Computed values

At the AM05 level, ordered Ta$_{0.5}$Nb$_{0.5}$N in Pc (remark: doubtful) shows a conduction-band effective mass of 0.50 m_e.

At the PBEsol level, Hf2SiGeO8 in Immm shows a conduction-band effective mass of 0.40 m_e.

At the r2SCAN level, potassium rubidium fluoride (KRb5F6) in C2/m shows a conduction-band effective mass of 0.49 m_e.

According to r²SCAN+D3(BJ)-ATM, In5Ga3Te2Se2S4 in P3m1 has a conduction-band effective mass of 0.18 m_e.

At the PBEsol level, YInSi2O7 in C2 shows a conduction-band effective mass of 0.46 m_e.

At the PBEsol level, Ge2 Hf3 O16 Si2 Sn1 in C2 shows a conduction-band effective mass of 0.50 m_e.

At the rSCAN level, a 2D slab of CdI2-type GeI$_2$ (4-layer-thick film) shows a conduction-band effective mass of 0.23 m_e.

At the PBE+D4 level, a sheet of In2TeSe in R3m (1 layer) shows a conduction-band effective mass of 0.18 m_e.

According to PBE+D3(BJ), a 2D slab of Mo3 S4 Se2 in Cm (1 ML) has a conduction-band effective mass of 0.53 m_e.

At the PBEsol level, ordered Mg$_{0.25}$Cd$_{0.25}$Zn$_{0.5}$Se$_{0.5}$S$_{0.5}$ in Cm shows a conduction-band effective mass of 0.14 m_e.

According to LDA, InAlO3 in R3c has a conduction-band effective mass of 0.29 m_e.

According to LDA, ordered Al$_{0.5}$Ga$_{0.5}$Sb$_{0.25}$As$_{0.75}$ in Cmm2 has a conduction-band effective mass of 0.06 m_e.

According to r²SCAN+rVV10, LaBiO2I2 in P4mm has a conduction-band effective mass of 0.25 m_e.

At the PBE level, Ga3AlB2P6 in Cm (remark: doubtful) shows a conduction-band effective mass of 0.37 m_e.

According to LDA, ordered Al$_{0.25}$Ga$_{0.75}$As$_{0.75}$Sb$_{0.25}$ in Pmm2 (remark: doubtful: the gap is so narrow that the bands may be inverted) has a conduction-band effective mass of 0.03 m_e.

According to rev-vdW-DF2, a 2D slab of ordered InTe$_{0.25}$Se$_{0.25}$S$_{0.5}$ in Pm (2-layer-thick film) has a conduction-band effective mass of 0.17 m_e.

According to PBEsol, Ge1 O8 Pb1 Si1 Zr1 in I$\bar{4}$ has a conduction-band effective mass of 0.31 m_e.

At the PBE level, Li3 P1 Se4 in I$\bar{4}$2m shows a conduction-band effective mass of 1.06 m_e.

According to mBJ, ordered CdGe$_{0.5}$Si$_{0.5}$O$_3$ in P2$_1$/c has a conduction-band effective mass of 0.33 m_e.

According to r²SCAN+D4, ordered In$_4$Se$_{0.5}$S$_{2.5}$ in P2/m has a conduction-band effective mass of 0.15 m_e.

At the r²SCAN+rVV10 level, Ga$_2$ScAlO$_6$ (gallium scandium aluminum oxide) in P1 shows a conduction-band effective mass of 0.37 m_e.

At the PBE level, a 2D slab of ordered GaTe$_{0.5}$Se$_{0.5}$ in R3m (2-layer-thick film) shows a conduction-band effective mass of 0.14 m_e.

According to r²SCAN+rVV10, a 2D slab of ordered Sb$_2$S$_{0.5}$Se$_{1.5}$Te in Cm (2-layer-thick film) (remark: doubtful) has a conduction-band effective mass of 0.14 m_e.

According to LDA, Bi2Sb2S3TeSe2 in Pm has a conduction-band effective mass of 0.15 m_e.